{"compound": "lutetium indium oxide (Lu3InO6)", "space_group": "R-3, #148", "method": "SevenNet-0 (machine-learned potential)", "wavenumber of the lowest-lying optical phonon at the Brillouin zone centre (negative if imaginary) [cm^-1]": 74.74}